KTe3O6F in R-3 / r²SCAN / number of 3p electrons per potassium atom in filled states 6.0 / centroid of the occupied K 3p PDOS (E_VBM = 0) -11.72 eV / number of 5s electrons per tellurium atom in filled states 1.4 / centroid of the occupied Te 5s PDOS (E_VBM = 0) -8.32 eV / number of 5p electrons per tellurium atom in filled states 1.9 / centroid of the occupied Te 5p PDOS (E_VBM = 0) -4.44 eV
LiSO3F in C2/m / r2SCAN+rVV10 / number of 3p electrons per sulfur atom in filled states 1.3 / centroid of the occupied S 3p PDOS (E_VBM = 0) -5.94 eV / number of 2p electrons per oxygen atom in filled states 4.9 / centroid of the occupied O 2p PDOS (E_VBM = 0) -2.60 eV / number of 2p electrons per fluorine atom in filled states 5.4 / centroid of the occupied F 2p PDOS (E_VBM = 0) -4.68 eV
perovskite-type HoRh3B / r²SCAN / number of 5d electrons per holmium atom in filled states 2.0 / occupied Ho 5d band centre relative to EF -2.68 eV / number of 4d electrons per rhodium atom in filled states 8.3 / occupied Rh 4d band centre relative to EF -2.59 eV / number of 2p electrons per boron atom in filled states 2.4 / occupied B 2p band centre relative to EF -4.40 eV
Bi2OSe2 in Ibam / r²SCAN / number of 4p electrons per selenium atom in filled states 4.6 / centroid of the occupied Se 4p PDOS (E_VBM = 0) -1.62 eV
Y3RuPd2 in P4/mmm / r²SCAN / number of 4d electrons per yttrium atom in filled states 2.0 / occupied Y 4d band centre relative to EF -2.30 eV / number of 4d electrons per ruthenium atom in filled states 7.5 / occupied Ru 4d band centre relative to EF -1.75 eV / number of 4d electrons per palladium atom in filled states 9.3 / occupied Pd 4d band centre relative to EF -3.41 eV
TaCrGe in Pnma / r²SCAN / number of 5d electrons per tantalum atom in filled states 4.1 / occupied Ta 5d band centre relative to EF -2.72 eV / number of 3d electrons per chromium atom in filled states 5.1 / occupied Cr 3d band centre relative to EF -2.32 eV / number of 4s electrons per germanium atom in filled states 1.3 / occupied Ge 4s band centre relative to EF -10.13 eV
Ba4MnRuO8 in Cmmm / r2SCAN+U / number of 2p electrons per oxygen atom in filled states 5.2 / centroid of the occupied O 2p PDOS (E_VBM = 0) -2.81 eV
Sc2Co3Ru in R-3m / r²SCAN / number of 3d electrons per scandium atom in filled states 1.9 / occupied Sc 3d band centre relative to EF -2.13 eV / number of 3d electrons per cobalt atom in filled states 7.8 / occupied Co 3d band centre relative to EF -2.52 eV / number of 4d electrons per ruthenium atom in filled states 7.5 / occupied Ru 4d band centre relative to EF -2.78 eV
LiTlP2O7 in P21 / r²SCAN / number of 2p electrons per oxygen atom in filled states 5.0 / centroid of the occupied O 2p PDOS (E_VBM = 0) -2.66 eV
CaRhSn2 in Cmcm / r²SCAN / number of 4d electrons per rhodium atom in filled states 8.6 / occupied Rh 4d band centre relative to EF -2.49 eV / number of 5s electrons per tin atom in filled states 1.5 / occupied Sn 5s band centre relative to EF -7.70 eV / number of 5p electrons per tin atom in filled states 2.9 / occupied Sn 5p band centre relative to EF -3.07 eV
LaFeN3 in P-1 / r²SCAN / number of 5d electrons per lanthanum atom in filled states 1.4 / occupied La 5d band centre relative to EF -3.79 eV / number of 4f electrons per lanthanum atom in filled states 0.2 / occupied La 4f band centre relative to EF -2.29 eV / number of 3d electrons per iron atom in filled states 6.3 / occupied Fe 3d band centre relative to EF -3.28 eV
CsSbBr4 in P2_1/c / r2SCAN+rVV10 / number of 5p electrons per cesium atom in filled states 6.0 / centroid of the occupied Cs 5p PDOS (E_VBM = 0) -7.20 eV / number of 5s electrons per antimony atom in filled states 1.9 / centroid of the occupied Sb 5s PDOS (E_VBM = 0) -7.86 eV / number of 5p electrons per antimony atom in filled states 2.2 / number of 4p electrons per bromine atom in filled states 5.4